| Compound | Case | Theory | Remark | E$_{t}$ − E$_{v}$ (+1/0), 4H-SiC [eV] | E$_{t}$ − E$_{v}$ (0/-1), 4H-SiC [eV] |
|---|---|---|---|---|---|
| near-interface C dangling bond (three C–Si back bonds) in polar-face 4H-SiC/SiO$_{2}$ after S addition | at a depth of 1.0 Å in 4H-SiC, measured from interface 2 between its C face (000$\bar{1}$) and SiO$_{2}$ | HISS | one site in one model; a lower structure may be missing; the same calculation in HSE06 missed its lab check | 0.75 | 2.01 |